Calculations on cubic PdGa$_{2}$ (Fm$\bar{3}$m, #225) with DFT-LDA yield a bulk modulus B$_{0}$ of 123 GPa.
Calculations on MnZnSn2O6 (R3) with MACE-MPA-0 (machine-learned potential) yield a bulk modulus B$_{0}$ of 145 GPa.
Calculations on orthorhombic Al$_{3}$PAsSb (C222$_{1}$, #20) with DFT (PBEsol) yield a bulk modulus B$_{0}$ of 69 GPa.
Calculations on orthorhombic FeCoB (Ima2, #46) with MACE-MPA-0 (machine-learned potential) yield a bulk modulus B$_{0}$ of 240 GPa.
Calculations on trigonal Hf$_{3}$C$_{2}$O (P$\bar{3}$m1, #164) with DFT (PBEsol) yield a bulk modulus B$_{0}$ of 225 GPa.
Calculations on monoclinic K$_{4}$Au$_{4}$Se$_{3}$S (Pm, #6) with DFT (PBEsol) yield a bulk modulus B$_{0}$ of 10 GPa.
Calculations on tetragonal Mg$_{2}$CdZnS$_{4}$ (I$\bar{4}$2m, #121) with DFT (PBEsol) yield a bulk modulus B$_{0}$ of 63 GPa.
With DFT (PBEsol), we obtain for KSrTlCl6 (P312) a bulk modulus B$_{0}$ of 13 GPa.
Calculations on monoclinic ZnHg$_{3}$S$_{2}$Se$_{2}$ (C2, #5) with DFT (PBEsol) yield a bulk modulus B$_{0}$ of 59 GPa.
Calculations on ZrPdSi2 (R-3m) with hybrid DFT (HSE06) yield a bulk modulus B$_{0}$ of 153 GPa.
With DFT-LDA, we obtain for NaLiO2 (P63/mmc) a bulk modulus B$_{0}$ of 76 GPa.
Calculations on cubic Pd$_{7}$Zn (Fm$\bar{3}$m, #225) with DFT (PBEsol) yield a bulk modulus B$_{0}$ of 195 GPa.